Simulation summary

PBE0-D3(BJ)//ωB97X-D3(BJ) gives the unimolecular decomposition of HfHF(g) to HfH(g) and F(g) (remark: not checked against measurements) a BDE(0 K) of 6.75 eV.

RPBE//r2SCAN+rVV10 predicts that the etch step CH3F(g) → CH3 (on 1 O) + F (on 1 Al) (CH3F breaking its C-F bond) on α-Al$_2$O$_3$ (0001), clean surface (cell area 1.37 nm²) (remark: not checked against measurements) has a forward activation barrier starting from the adsorbed reactant of 1.21 eV, a relative energy of the transition state, with the separated reactants as zero of 0.76 eV and an E$_a$,rev of 1.98 eV.

r2SCAN+rVV10 gives SiH2Cl2 adsorbed on a free monolayer of WSe2 (coverage 0.66 per nm², intact) (remark: not checked against measurements) a ΔE$_{ads}$ (negative means binding) of -0.32 eV.

rev-vdW-DF2 on r2SCAN+rVV10 geometries gives the reaction Si-O + NH3 → Si-NH2 + H-O of one molecule with one Si-O bond in amorphous silicon oxycarbide with 9% C and no H (modelled as Si42C10O64) (at one 1.66 Å bond picked as typical, with the attacked Si bonded to 3 O and 1 C, and the leaving O to 2 Si at an angle of 129° to the bond) (remark: barely checked against measurements; the glass is a bond-switching model; other bonds change too; probably about 0.2 eV too low, to judge by coupled cluster on molecules; includes the molecule's move from another atom, where it may react more easily) an activation energy E$_a$ from the lowest-energy pre-reaction state at the bond of 2.06 eV.

r2SCAN on r2SCAN+rVV10 geometries predicts that the reaction Si-H + H2O → Si-OH + H2 of one molecule with one Si-H bond in hydrogenated amorphous silicon, with 10% H (modelled as H12Si108) (at one 1.5 Å bond picked for a low product, with the attacked Si bonded to 1 H and 3 Si, and the leaving H to 1 Si) (remark: not checked against measurements; a learned potential made the glass; some cells of the glass have a lower form) has an E(pre-reaction complex) − E(empty glass) − E(free molecule) of 0.02 eV.

HSE06 at r2SCAN's lattice predicts that the S$_{\mathrm{O}}$–C$_{\mathrm{O}}$ complex in monoclinic hafnium(IV) oxide (charge +4, at a 3-fold site of O, C1 symmetry, local vibrational mode: the highest of 3, mainly a stretch of O-C) (remark: its lab check passed, but had no case like this) has a harmonic vibrational wavenumber of 1382 cm^-1.

transition-state theory on r2SCAN+rVV10 predicts that a single Co adatom on bare CoSi2(111), ending in a Si-Co-Si trilayer (remark: this method missed its lab check on barriers) has a single-path hopping rate in the most favorable direction at 25 °C of 8.8e-17 s⁻¹, a single-path hopping rate in the most favorable direction at 100 °C of 6e-11 s⁻¹, a single-path hopping rate in the most favorable direction at 250 °C of 0.00027 s⁻¹ and a single-path hopping rate in the most favorable direction at 400 °C of 1.3 s⁻¹.

r2SCAN with semicore states predicts that a Zn atom (bonded to 4 O at 1.92 to 2.13 Å) (the lower in coupling of 2 such) in amorphous InZnO_x (In/Zn = 1/5) (pristine structure from quench run 2) (remark: such values missed their lab check; a learned potential made the glass) has a ⁶⁷Zn quadrupolar coupling constant C_Q of -19.9 MHz.

HISS predicts that oxygen vacancy near the Al$_2$O$_3$/Ge(001) interface (Al$_2$O$_3$ on the top face of Ge(001), site bonded to 1 Al plus 1 Ge in the amorphous Al$_2$O$_3$, 1.4 Å from interface 1) (remark: one site in one model; one charge is only metastable; includes a wider rearrangement of the stack; the carrier is trapped on other atoms nearby; the same calculation in HSE06 missed its lab check) has a (+1/0) charge transition level above the Ge VBM of -0.14 eV.

rev-vdW-DF2 predicts that adsorbed SiCl on Si-terminated C54-TiSi$_2$(111) has a net QTAIM charge on the adsorbate of -0.38 e, a ΔΦ (after minus before adsorption) at one adsorbate per 1.36 nm² of 0.12 eV and a highest unscaled harmonic adsorbate frequency ω$_{max}$ of 516 cm^-1.

scalar-relativistic ωB97M-V predicts that a neutral Zr atom interacting with a neutral Te atom in vacuum (most stable electronic state found, E = 0 for the dissociated atoms) (remark: not checked against measurements) has a two-body interaction energy at 1.4 Å separation of 54.07 eV, a two-body interaction energy at 1.5 Å separation of 36.72 eV, a two-body interaction energy at 1.6 Å separation of 24.46 eV, a two-body interaction energy at 1.8 Å separation of 8.611 eV, a two-body interaction energy at 2 Å separation of 0.935 eV and a two-body interaction energy at 2.2 Å separation of -2.388 eV.

harmonic transition-state theory on RPBE//rev-vdW-DF2 gives the reaction Ir(Me-amd)(CO)2* → Ir(CH3NC(CH3)NCH2)(CO)2* + H* on Ir(111) (Me-amd: N,N'-dimethylacetamidinate) (remark: the barrier may be too low, as DFT didn't follow the whole path) a log10 k$_{fwd}$ (s⁻¹) at 200 °C of -2.5, a log10 k$_{fwd}$ (s⁻¹) at 300 °C of -0.4, a log10 k$_{fwd}$ (s⁻¹) at 400 °C of 1.1, a log10 of the site-normalized backward rate constant in s⁻¹ at unit coverages, 300 °C of 4.5 and a log10 of the probability of reaction per surface impingement from the gas at 300 °C of -6.9.

r2SCAN+rVV10 gives the reaction NiCp2 → C10H9Ni* + H* (by C-H scission; NiCp2 = bis(cyclopentadienyl)nickel) on bare Ru(0001) (1.01 nm² cell) (remark: crowded by its periodic images) a Bader partial charge on the reacting C atom in the transition-state structure of -0.26 e and a Bader partial charge on the reacting H atom in the transition-state structure of -0.04 e.

r²SCAN gives an O atom (bonded to 2 In, 1 Ga and 1 Zn; 2.75 Å from the defect) at an O vacancy holding two H (charge 0; as one H on metal and a hydroxyl; the missing O was bonded to 3 In; nearest metals In at 2.0 Å, In at 2.1 Å, In at 2.3 Å, Zn at 3.0 Å and Zn at 3.2 Å) in InGaZnO$_4$ (amorphous) (remark: not checked against measurements; a learned potential made the glass; it may ionize in a larger cell; includes a lasting rearrangement of the glass; with the core hole its sign may differ) an initial-state O 1s binding energy relative to the average for oxygen in the defect-free film of 0.30 eV and an initial-state ΔBE(O 1s) vs. the same atom without the defect of -0.05 eV.

PBEsol on rescaled r2SCAN geometries gives a substrate-free layer, 0.21 nm thick, parallel to the (100) plane of titanium(III) nitride (TiN) [Fm$\bar{3}$m] (number of atomic layers N = 1) (remark: not checked against measurements) a formation energy per atom relative to the parent bulk crystal at 0 K of 1.177 eV atom⁻¹ and an excess energy normalized by the nominal surface area at 0 K of 2.13 J m-2.

harmonic transition-state theory on optB88-vdW//rev-vdW-DF2 gives the fragmentation of adsorbed Ta(C$_2$H$_5$)F$_4$ into TaF$_4$ and C$_2$H$_5$ adspecies on Al-terminated Al$_3$Ta(110) (remark: the same calculation in rev-vdW-DF2 missed its lab check on barriers; the saddle has no imaginary mode on a rigid slab; the saddle is mainly another motion than the bond's breaking) a log10 k$_{fwd}$ (s⁻¹) at 200 °C of 8.5, a log10 k$_{fwd}$ (s⁻¹) at 300 °C of 9.3, a log10 k$_{fwd}$ (s⁻¹) at 400 °C of 9.8 and a log10 of the site-normalized backward rate constant in s⁻¹ at unit coverages, 300 °C of 7.1.

LAK predicts that an O vacancy in a TaC(001)/monoclinic HfO$_2$(001)/TaC(001) stack (in the m-HfO$_2$ dielectric, 4.6 Å from the terminating plane of the electrode at interface 1, first shell of 3 Hf, density per area 7.5×10¹³ cm⁻²) (remark: one site in one model) has a charge state adopted at the electrode's Fermi energy of 0.00 e and a number of electrons donated to the metal gate by the defect, Bader partitioning of 0.10.

optB88-vdW//rev-vdW-DF2 gives chain-C6 adsorbed on Al/Sc-terminated Al3Sc(111) (chain-C6: a chain of bare carbon atoms) (remark: the same calculation in rev-vdW-DF2 missed its lab check) a formation energy ΔE$_f$ with respect to gaseous CH$_4$ and H$_2$ of 9.90 eV.

PBE0-D3(BJ) gives the gas-phase reaction B(OiPr)3 + HF → BF(OiPr)2 + iPrOH (remark: not checked against measurements; the barrier from the reactants' complex may be much higher) a Δ‡H (one step, 298 K, from separated reactants) of 62.5 kJ mol⁻¹ and an entropy of activation at 298 K and 1 bar (elementary step, from separated reactants) of -142 J/(mol K).

transition-state theory on HSE06-D3(BJ)//r2SCAN+rVV10 predicts that the etch step (*O)2SiF2 + FNO(g) → (*O)SiF3 + *ONO (FNO breaking the Si-O back bond; once the site has reacted with 1 HF) on a-SiO$_2$ (4.1 OH/nm²) (central Si with r(Si–F) = 1.57, 1.58 Å and r(Si–O) = 1.60, 1.61 Å before reaction, scissile bond 1.61 Å, A$_{cell}$ = 1.45 nm²) (remark: r2SCAN+rVV10 missed its lab check on barriers; a lower path may exist; one patch of a glass that a learned potential made; one site of one small amorphous model; the surface is metastable, as it has a lower form) has a decadic logarithm of the barrier-crossing frequency per vacant site in s⁻¹ from the gas at 1 Torr and 25 °C of -2.3, a decadic logarithm of the barrier-crossing frequency per vacant site in s⁻¹ from the gas at 1 Torr and 250 °C of -0.7, a decadic logarithm of the barrier-crossing frequency per vacant site in s⁻¹ from the gas at 1 Torr and 600 °C of 0.3, a log₁₀ of the surface reaction rate constant k (s⁻¹) from the adsorbed state at 25 °C of 1.6, a log₁₀ of the surface reaction rate constant k (s⁻¹) from the adsorbed state at 250 °C of 5.8 and a log₁₀ of the surface reaction rate constant k (s⁻¹) from the adsorbed state at 600 °C of 8.0.

ωB97M-V/SMD//B3LYP-D4 gives aqueous In-O scission with the HF/H$_3$O⁺ pair as the etchant (InF$_2$(H$_2$O)-OIn(OH)$_2$(H$_2$O) cluster for In$_2$O$_3$) (with 3 extra waters treated explicitly, 1 mol L⁻¹ preassembled etchant, metal first coordinates the incoming group) (remark: this method missed its lab check; the change with temperature is unreliable; rough, as its top isn't a saddle; the metal has fewer neighbors than in many solids, so may react far more easily than its film; the metal may hold too few waters; ωB97M-V's barriers on metals are below measured ones; forms with a further bridge, which can be much lower, were left out) a Gibbs energy of activation at 80 °C taken as the largest increase from the reactants or any preceding minimum of 68.1 kJ mol⁻¹ and a base-10 logarithm of the per-bond Eyring rate in s⁻¹ at 80 °C and a pre-associated etchant concentration of 1 mol L⁻¹ of 2.8.

LAK ΔSCF on r2SCAN geometries predicts that a Hf atom (bonded to 5 O at 1.99 to 2.09 Å; 3.5 Å into the amorphous HfO2 from the electrode's outer plane) in a stack of TiN(001)/a-HfO$_2$/TiN(001) MIM structure with 5.2 added oxygen atoms per nm² (remark: atoms' shifts narrowly missed their lab check; one small model of the interface; the stack has a lower, rebuilt form; the oxide's binding energies are probably too high) has a Hf 4f binding energy relative to gas-phase HfF$_4$ (solid referenced to the Fermi level, gas to the vacuum level) of -8.63 eV.

RPBE on r2SCAN+rVV10 geometries gives a lone Ag atom on unsupported monolayer 1H-MoS$_2$ with one S vacancy on the upper face, under 2% in-plane biaxial tension (remark: not checked against measurements) a through-sheet diffusion barrier from above, starting at the landing site of 5.12 eV and a bottom-to-top penetration barrier (E$_b$) from the as-landed adsorbed state of 3.88 eV.

ωB97X-D3(BJ) gives gaseous BaH2⁺ (doublet, rearranged, cation of: barium dihydride) a shortest Ba–H distance of 3.074 angstrom and a H–Ba–H angle of 14 °.